{"formula": "H3PO4-facilitated water attack on cluster-modeled SiCN (SiF3-N(CH3)SiH3) with Si-N bond rupture in an aqueous medium", "case": "3 extra explicit H2O, [etchant] = 1 M, associative pathway", "xc": "r2SCAN-D4/SMD//B3LYP-D4", "remark": "this method missed its lab check; no saddle was found, so a constrained structure stands in for it", "free energy of TS5 (Si-N bond breaking) at 25 °C with respect to the separated reactants [kJ/mol]": -4.5}
{"formula": "aqueous-phase OH⁻ attack cleaving the Ge–N linkage of the GeF3-NHGe(OH)3 cluster representing an oxidized germanium nitride surface", "case": "3 extra explicit H2O, [etchant] = 1 M, associative pathway", "xc": "PBE0-D3(BJ)/SMD//B3LYP-D4", "remark": "this method missed its lab check", "free energy of TS5 (Ge-N bond breaking) at 25 °C with respect to the separated reactants [kJ/mol]": -92.9, "ΔG(separated reactants → product complex) at 25 °C [kJ/mol]": -109.9}
{"formula": "water-induced splitting of the Si–N linkage of SiF3-NHSiH3 (a molecular model of silicon nitride) in aqueous media", "case": "2 additional explicit water molecules, pure water, associative mechanism", "xc": "r2SCAN-D4/SMD//B3LYP-D4", "remark": "this method missed its lab check; no saddle was found, so a constrained structure stands in for it", "free energy of TS5 (Si-N bond breaking) at 25 °C with respect to the separated reactants [kJ/mol]": -15.3}